First-principles data

compound	symmetry	case	method	result
Cu4MgY	#216	(100) face, Y termination above 2 Cu and, on the other side, 2 Cu termination above Mg	r²SCAN	surface energy averaged over both terminations 1.51 J/m^2; average tensile surface stress (τ11 + τ22)/2 1.6 N/m
Zr3InN2	#194	(0001) face, Zr termination above N, Zr and N and, on the other side, In termination above Zr	r²SCAN	surface energy averaged over both terminations 1.84 J/m^2; average tensile surface stress (τ11 + τ22)/2 2.8 N/m
CaLaRh2N2	P-4m2	(101) surface, ending in Ca over RhN2 and, on the other side, ending in Rh over La	r²SCAN	surface energy averaged over both terminations 1.41 J/m^2; average tensile surface stress (τ11 + τ22)/2 1.4 N/m
Mn	#213	(111) face, Mn termination above 3 Mn and, on the other side, 3 Mn termination above 3 Mn and 3 Mn	r²SCAN	surface energy averaged over both terminations 1.90 J/m^2; average tensile surface stress (τ11 + τ22)/2 0.9 N/m
Zn3Se2S	#9	(13-3) face, Zn3Se2S termination above Zn3Se2S	r²SCAN	surface energy averaged over both terminations 0.46 J/m^2; average tensile surface stress (τ11 + τ22)/2 0.3 N/m
V4NiS8	#12	(31-2) face, S termination above S and 2 V and, on the other side, S termination above S and V	r²SCAN	surface energy averaged over both terminations 0.41 J/m^2; average tensile surface stress (τ11 + τ22)/2 1.2 N/m
Y4Ge3	#220	(100) face, Ge termination above 2 Y and, on the other side, 2 Y termination above 2 Ge	r²SCAN	surface energy averaged over both terminations 1.38 J/m^2; average tensile surface stress (τ11 + τ22)/2 0.6 N/m
W3V5	#65	(100) face, 4 V termination above VW3 and, on the other side, VW3 termination above 4 V	r²SCAN	surface energy averaged over both terminations 3.03 J/m^2; average tensile surface stress (τ11 + τ22)/2 3.5 N/m
ordered LaCuGe0.5Si0.5	#187	(0001) face, a half layer of La termination above CuSi and, on the other side, a half layer of La termination above CuGe	r²SCAN	surface energy averaged over both terminations 1.37 J/m^2; average tensile surface stress (τ11 + τ22)/2 0.5 N/m
CoFe7	#71	(001) face, 2 Fe termination above FeCo and, on the other side, 2 Fe termination above 2 Fe and FeCo	r²SCAN	surface energy averaged over both terminations 2.57 J/m^2; average tensile surface stress (τ11 + τ22)/2 1.9 N/m
Y3Ir2	I4/mcm	(101) surface, ending in Y2Ir over Y and, on the other side, ending in Y over Ir	r²SCAN	surface energy averaged over both terminations 1.29 J/m^2; average tensile surface stress (τ11 + τ22)/2 1.0 N/m
AlLa2Sb4	#115	(100) face, LaAlSb2 termination above LaSb2 and, on the other side, LaSb2 termination above LaAlSb2	r2SCAN+rVV10	surface energy averaged over both terminations 0.94 J/m^2; average tensile surface stress (τ11 + τ22)/2 1.1 N/m
Al5Ba3	#194	(10-11) face, Al termination above Ba and, on the other side, Ba termination above Al	r²SCAN	surface energy averaged over both terminations 0.63 J/m^2; average tensile surface stress (τ11 + τ22)/2 0.1 N/m
Ni3Co	#47	(010) face, CoNi termination above 2 Ni and, on the other side, 2 Ni termination above CoNi	r²SCAN	surface energy averaged over both terminations 2.58 J/m^2; average tensile surface stress (τ11 + τ22)/2 1.7 N/m
Ni3S4	#227	(100) face, Ni termination above Ni2S4 and, on the other side, Ni2S4 termination above Ni	r²SCAN	surface energy averaged over both terminations 0.64 J/m^2; average tensile surface stress (τ11 + τ22)/2 0.7 N/m
AlZrSbO6	P42nm	(111) surface, ending in O over Sb and, on the other side, ending in AlO2 over O and Zr	r²SCAN	surface energy averaged over both terminations 1.69 J/m^2; average tensile surface stress (τ11 + τ22)/2 1.6 N/m
PrP3O9	C2221	(001) surface, ending in half a plane of O over O and PO3	r²SCAN	surface energy averaged over both terminations 0.85 J/m^2; filled surface-state level above Ev 1.14 eV; onset of empty surface states below the bulk CB edge 2.60 eV; average tensile surface stress (τ11 + τ22)/2 0.8 N/m
Ga10PdBa2	#139	(101) face, a half layer of Ba termination above Ga and Pd and, on the other side, a half layer of Ba termination above Ga and Ga	r²SCAN	surface energy averaged over both terminations 0.83 J/m^2; average tensile surface stress (τ11 + τ22)/2 1.2 N/m
CoNb4P	#124	(100) face, P termination above Nb and, on the other side, Nb termination above Nb and Co	r²SCAN	surface energy averaged over both terminations 2.51 J/m^2; average tensile surface stress (τ11 + τ22)/2 2.6 N/m
Sc3SiSe2	#15	(110) face, a half layer of Se termination above Sc	r²SCAN	surface energy averaged over both terminations 1.06 J/m^2; average tensile surface stress (τ11 + τ22)/2 0.4 N/m
D0c AlPt3	-	(110) face, Pt2Al2 termination above Pt and, on the other side, Pt termination above 2 Pt	r²SCAN	surface energy averaged over both terminations 2.11 J/m^2; average tensile surface stress (τ11 + τ22)/2 2.2 N/m
Ru3Zr2Sc	#123	(001) face, Sc termination above Ru and, on the other side, Ru termination above Zr	r²SCAN	surface energy averaged over both terminations 2.37 J/m^2; average tensile surface stress (τ11 + τ22)/2 0.7 N/m
VTi5C3	#12	(001) face, C termination above Ti, Ti2C and V and, on the other side, Ti termination above Ti2C and V	r²SCAN	surface energy averaged over both terminations 2.74 J/m^2; average tensile surface stress (τ11 + τ22)/2 1.0 N/m
Ti8S3	#12	(100) face, S termination above Ti, Ti and S and, on the other side, Ti termination above S (out of TiS), Ti and Ti	r²SCAN	surface energy averaged over both terminations 1.71 J/m^2; average tensile surface stress (τ11 + τ22)/2 0.9 N/m
YNi5	P6/mmm	(0001) surface, ending in YNi2 over 3 Ni and, on the other side, ending in 3 Ni over YNi2	r²SCAN	surface energy averaged over both terminations 2.22 J/m^2; average tensile surface stress (τ11 + τ22)/2 1.3 N/m
SnZnSbAs	#160	(10-11) face, Sb termination above Sn and, on the other side, Zn termination above As	r2SCAN+rVV10	surface energy averaged over both terminations 0.87 J/m^2; average tensile surface stress (τ11 + τ22)/2 1.2 N/m
Rh3Ca4H12	#229	(211) face, H termination above H (out of 4 H) and Ca2RhH2 and, on the other side, 3 H (out of 4 H) termination above Ca2Rh2	r²SCAN	surface energy averaged over both terminations 1.01 J/m^2; average tensile surface stress (τ11 + τ22)/2 0.9 N/m
FeCu5Y2Ba4O14	#65	(110) face, a half layer of Ba termination above CuO and O and, on the other side, a half layer of Ba termination above O, O and YFe	r²SCAN	surface energy averaged over both terminations 1.09 J/m^2; average tensile surface stress (τ11 + τ22)/2 1.4 N/m
YAl7N8	Cm	(021) surface, ending in Al4N3 over N and, on the other side, ending in YAl3N4 over N	r²SCAN	surface energy averaged over both terminations 1.73 J/m^2; filled surface-state level above Ev 0.72 eV; onset of empty surface states below the bulk CB edge 1.13 eV; average tensile surface stress (τ11 + τ22)/2 -0.3 N/m
GaPt2Ca2	#15	(001) face, a half layer of Ga termination above Ca	r²SCAN	surface energy averaged over both terminations 1.10 J/m^2; average tensile surface stress (τ11 + τ22)/2 1.3 N/m
YBi2ScO6	R3	(11-20) surface, ending in O over O, O and YBi2Sc and, on the other side, ending in O over O and O	r²SCAN	surface energy averaged over both terminations 1.09 J/m^2; filled surface-state level above Ev 0.56 eV; onset of empty surface states below the bulk CB edge 0.22 eV; average tensile surface stress (τ11 + τ22)/2 0.9 N/m
IrUSi3	#107	(101) face, a half layer of U termination above Si	r²SCAN	surface energy averaged over both terminations 1.60 J/m^2; average tensile surface stress (τ11 + τ22)/2 1.6 N/m